First-principles data

Formula	System	Theory	Bader charge of the reacting Cu atom at the transition state [e]	Bader charge of the reacting C atom at the transition state [e]	Bader charge of the reacting H atom at the transition state [e]
clean (111) surface of copper	reaction PhPO3H2 → C6H6O3P* + H* (by C-H scission; PhPO3H2 = phenylphosphonic acid), supercell area of 0.88 nm²	r2SCAN+rVV10	0.13	-0.23	-0.06